Task: estimate the DFT-HSE06 result for TeO2 (Pnma).
Answer: computed band gap 4.26 eV
Measurements on TeO2 (amorphous) find an optical gap of 3.79 eV (UV optical absorption).

Task: estimate the DD-r2SCANH with spin-orbit coupling result for RhSnSbO6 (Pc).
Answer: computed band gap 2.09 eV

Q: What does DFT-HSE06 give for TlHoS2 (R-3m) (remark: 4f levels left out)?
A: The computed band gap is 1.99 eV.

Task: estimate the DFT-HSE06 result for BaInTiNbO6 (R3m).
Answer: computed band gap 0.87 eV

Task: estimate the DFT-HSE06 result for SiB4O8 (C2).
Answer: computed band gap 9.11 eV

Task: estimate the HSE06+D3 result for Cd2GeSiAs4 (I-4).
Answer: computed band gap 1.22 eV

Task: estimate the DD-RSH-CAM result for BeAlF5 (C2/c).
Answer: computed band gap 15.76 eV

Task: estimate the DFT-HSE06 result for SrCuBSe3 (P63/m).
Answer: computed band gap 2.83 eV